With r²SCAN, we obtain for neutral Te_Pb (site 2 of 4) in triclinic Pb4Cd3S5Te2 in #1 (28 atoms per supercell, pure elements as reference) an energy of formation of 1.65 eV.
Calculations on neutral v_Ta in orthorhombic TaNiP in #62 (24 atoms per supercell, pure elements as reference) with r²SCAN yield an energy of formation of 1.28 eV.
Calculations on neutral v_Se (site 1 of 6) in trigonal HfSnSSe3 in #156 (36 atoms per supercell, pure elements as reference) with r²SCAN+D3(BJ) yield an energy of formation of 1.56 eV.
With DFT-LDA, we obtain for neutral H_i in tetragonal NbVCu2Ge4 in #99 (32 atoms per supercell, pure elements as reference) (remark: doubtful: it includes the strain energy of another functional's geometry) an energy of formation of 0.41 eV.
Calculations on neutral Zr_Mo in trigonal ZrMoSeTe3 in #156 (24 atoms per supercell, pure elements as reference) with rVV10 yield an energy of formation of -1.16 eV.
With WC, we obtain for neutral v_Sb in tetragonal Sc2Ti2BiSb in #107 (30 atoms per supercell, pure elements as reference) (remark: doubtful: it includes the strain energy of another functional's geometry) an energy of formation of 4.45 eV.
With optB88-vdW, we obtain for a neutral Zn-on-Bi antisite in Sr2ZnAsBi in P21/m (30-atom cell, from the pure elements) (remark: doubtful: it includes the strain energy of another functional's geometry) an energy of formation of 2.32 eV.
Calculations on neutral Va_Ta (site 2 of 3) in trigonal Hf2Ta3VC6 in #156 (48 atoms per supercell, pure elements as reference) with r²SCAN+SOC yield an energy of formation of 5.23 eV.
With TM, we obtain for a neutral Al interstitial in LiHg2AlSe4 in I-4 (40-atom cell, from the pure elements) (remark: doubtful: it includes the strain energy of another functional's geometry) an energy of formation of 1.28 eV.
With optB88-vdW, we obtain for neutral v_Hf (8-fold site) in trigonal Hf2CoCu3Al2 in #156 (32 atoms per supercell, pure elements as reference) (remark: doubtful: it includes the strain energy of another functional's geometry) an energy of formation of 3.11 eV.
Calculations on neutral Ta_Nb in trigonal Ta5NbC6 in #164 (48 atoms per supercell, pure elements as reference) with HSE (remark: doubtful: it includes the strain energy of another functional's geometry) yield an energy of formation of -0.10 eV.
Calculations on neutral v_Mo in tetragonal MoRh2Al in #123 (32 atoms per supercell, pure elements as reference) with TM (remark: doubtful: it includes the strain energy of another functional's geometry) yield an energy of formation of 3.53 eV.